DFT results

## L21 ErAg2In
r2SCAN results
permittivity at 633 nm (ε1): -0.18
permittivity at 633 nm (ε2): 23

## HfTiRu (Imma)
r2SCAN results
permittivity at 633 nm (ε1): 2.2
permittivity at 633 nm (ε2): 27

## CeCuGa3 (I4mm)
r2SCAN results
permittivity at 633 nm (ε1): -1.8
permittivity at 633 nm (ε2): 24

## ScTiGa2 (P4/mmm)
r2SCAN results
permittivity at 633 nm (ε1): 4.4
permittivity at 633 nm (ε2): 19